First-principles data

RbClF₂ (R3̄m, No. 166) (window: 50 400) was studied in r2SCAN, where its wavenumber of the most intense Raman band in the 50–400 cm⁻¹ region equals 139 cm^-1, its differential Raman cross-section per unit volume of the most intense peak between 50 and 400 cm⁻¹ equals 161.7 10⁻⁹ per cm and steradian, its Raman efficiency summed over all non-longitudinal modes between 50 and 400 cm⁻¹ equals 161.7 10⁻⁹ per cm and steradian, its integrated intensity of the dominant Raman line in the 50 to 400 cm⁻¹ window normalised to the sum over all lines above 50 cm⁻¹ (LO lines excluded) equals 54 % and its maximum zone-center phonon frequency without the nonanalytic correction equals 457 cm^-1.